Calculated properties

Cs2Na6Pd [No. 164]
functional: r2SCAN+rVV10
ΔE_vac across an isolated layer: 0.00 eV
calculated band gap increase from bulk to freestanding monolayer: 0.00 eV
exfoliation energy: 12.3 meV/Å²